At the HSE06+D3 level, C2H6Hg (P2_1/c) shows a computed VBM–CBM gap of 5.22 eV.
At the rVV10 level, SnGeS2 (P4/mmm) shows a G_VRH of 33.23 GPa, a modulus of elasticity (Hill average) of 83.75 GPa, an elastic stiffness constant C11 of 99.51 GPa, an elastic stiffness constant C12 of 57.92 GPa, an elastic stiffness constant C13 of 17.56 GPa and an elastic stiffness constant C33 of 139.0 GPa.
At the rVV10 level, HgVS2 (Pmc2_1) (in the ferromagnetic phase) shows a ΔEf of -0.77 eV/atom.
At the GGA-PBEsol level, RbMgAgTe2 (I-4m2) shows an elastic stiffness constant C33 of 36.02 GPa, an elastic stiffness constant C44 of 8.10 GPa, a ν (Hill average) of 0.298, a longitudinal wave speed cL in a polycrystal of 2.727 km s⁻¹, an aggregate shear-wave velocity VS of 1.463 km s⁻¹ and a Debye temperature from elastic constants of 155.3 K.
At the GGA-PBEsol level, CrMn2Al5 (I4/mmm) shows a mass density of 4.563 g cm⁻³, a mean distance to the closest neighbouring atom of 2.576 Å, a unit-cell edge length a of 3.810 Å, a length of lattice vector c of 14.88 Å and an average of the 12 shortest interatomic distances from the Cr site of 2.740 Å.
At the r2SCAN meta-GGA level, Cu4AgAl5 (P4/mmm) (remark: without LO-TO splitting) shows a highest-frequency Γ mode without LO–TO splitting of 287 cm-1.
At the PET-MAD-S 1.6 (machine-learned potential) level, WGaF6 (F-43m) (remark: without LO-TO splitting) shows a highest-frequency Γ mode without LO–TO splitting of 663 cm-1.
According to WC, Ti2CrRu (Fm-3m) has a computed VBM–CBM gap of 0.00 eV.
According to MS-PBEl, MgCu5S5Se (P3m1) ((0001) biaxial strain, ε = +1.5%) has an electronic DOS in a window of about ±0.4 eV centered on the Fermi energy of 0.703 states/eV per atom, an elastic strain energy of 2.102 meV atom⁻¹ and a mean in-plane stress σ∥ (positive = tensile) of 1.751 GPa.
At the r2SCAN meta-GGA level, PtAgF6 (R-3) (at 8 GPa) shows a unit-cell edge length a of 4.873 Å, a length of lattice vector c of 13.93 Å, a mass density of 7.249 g cm⁻³, a mean distance to the closest neighbouring atom of 1.958 Å, a shortest Ag–X distance (X in the first shell) of 2.207 Å and a maximum distance from Ag to its first-shell neighbors of 2.207 Å.
According to HSEsol, CdSb2 (P-3m1) has an electronic DOS in a window of about ±0.2 eV centered on the Fermi energy of 0.342 states/eV per atom and an average vF of 9.459 10⁵ m/s.
At the rev-vdW-DF2 level, Ti5Ir3Ga2 (P3m1) (remark: doubtful: it includes the strain energy of another functional's geometry) shows a ΔEf of -0.35 eV/atom.